Computed values

[DFT (r2SCAN)] Ga1 Pt9 Sn2 [P4/mmm] (remark: metallic, and in good metals electrons carry most of the heat): ratio of bulk to shear moduli (K/G) = 3.19, speed of sound (longitudinal) = 4.23 km/s, S-wave velocity VS = 1.99 km/s, average sound speed v_avg = 2.24 km/s, θD = 266 K, theoretical minimum κL = 0.72 W/mK
[DFT (r2SCAN)] Ca2 O6 Pd1 Sn1 [P21/c]: ratio of bulk to shear moduli (K/G) = 2.10, speed of sound (longitudinal) = 6.99 km/s, S-wave velocity VS = 3.77 km/s, average sound speed v_avg = 4.21 km/s, θD = 549 K, theoretical minimum κL = 1.6 W/mK
[DFT (r2SCAN)] NbMnB2 [Pnma] (remark: metallic, and in good metals electrons carry most of the heat): ratio of bulk to shear moduli (K/G) = 1.43, speed of sound (longitudinal) = 8.31 km/s, S-wave velocity VS = 5.00 km/s, average sound speed v_avg = 5.53 km/s, θD = 768 K, theoretical minimum κL = 2.2 W/mK
[DFT (r2SCAN)] Fe1 Ga3 Nb2 [P63/mmc] (remark: metallic, and in good metals electrons carry most of the heat): ratio of bulk to shear moduli (K/G) = 1.70, speed of sound (longitudinal) = 5.94 km/s, S-wave velocity VS = 3.41 km/s, average sound speed v_avg = 3.79 km/s, θD = 460 K, theoretical minimum κL = 1.2 W/mK